1. pristine RuAl(110), ordered monolayer of the amine C18H39N (R-NH2 → RNH2*, R = octadecyl), 5.32 × 10¹⁴ molecules/cm², 2 per cell: rev-vdW-DF2 (remark: this kind of calculation missed its lab check; r2SCAN+rVV10's magnetism here may be an artefact; such tilts were far too large) avg. tail tilt vs. surface normal 26 °